DFT results

crystal; space group; system; method; remark; result
Rb2TlInO4; P2/m; -; r²SCAN+D3(BJ)-ATM; without LO-TO splitting; top zone-centre optical mode 469 1/cm
stannite-type CuZn2InS4; -; uniaxial strain ε = +0.8% along [110]; DFT-r2SCAN; -; volume 20.4 Å^3/atom
TiPt6Si4; P-6m2; -; DFT-HSE06; -; E_form -0.84 eV atom⁻¹
NaRhF6; R-3; -; DFT-PBEsol; doubtful: two programs disagree under PBEsol; volume 15.3 Å^3/atom
ordered Ta2.5Nb0.5C2; P4/m; P = 1.5 GPa; DFT-r2SCAN; without LO-TO splitting; top zone-centre optical mode 566 1/cm
EuAgSF; P4/nmm; -; BEEF-vdW; -; volume 19.4 Å^3/atom
TiPdAu; I4mm; -; DFT (LDA); -; "density of states within about 0.2 eV of the Fermi energy 0.536 states/eV per atom; average Fermi velocity 3.541 10⁵ m/s"
Na2CdSiS3Te; Cm; -; DFT-PBEsol; -; "lowest q = 0 optical phonon frequency ν_opt (minus sign if imaginary) 49.76 1/cm; mean electronic dielectric constant ε∞ 5.324; directionally averaged long-wavelength refractive index 2.307"
Ba2TlSbO6; I4/m; -; DFT-HSE06; -; calculated band gap 1.62 eV
Ba3Sc2O6; I4/mmm; -; DFT-HSE06; -; calculated band gap 3.44 eV
Fr2Rb2Cu3AgTe4; Cm; -; PET-MAD-S 1.6 (machine-learned potential); -; "Voigt–Reuss–Hill shear modulus 15.65 GPa; VRH-averaged elastic modulus E 39.45 GPa; maximum zone-centre vibrational frequency of the computational cell 187.7 1/cm; formation energy referenced to the P-3m1 phases of FrRbAg2Te2 and FrRbCu2Te2 10.06 meV per atom; Poisson's ratio νH in the Hill approximation 0.261; vL (polycrystal) 2.880 km s⁻¹"
Li2PbSe3; Imm2; -; B3LYP; -; lowest q = 0 optical phonon frequency ν_opt (minus sign if imaginary) 54.64 1/cm